{"compound": "baddeleyite-type HfO2", "system": "Lu_Hf-Sn_Hf pair, charge 0, spin 1/2, about C1 symmetry, nucleus: Hf with 7 O at 2.03 to 2.21 Å, 2.21 Å from the atom with the most spin", "method": "DD-PBE0 on HSE06 geometries", "remark": "the isotropic part lacks core polarization", "isotropic hyperfine coupling constant of ¹⁷⁷Hf [MHz]": -9.66, "axial part (A∥ − A_iso)/2 of the ¹⁷⁷Hf hyperfine tensor [MHz]": -0.46}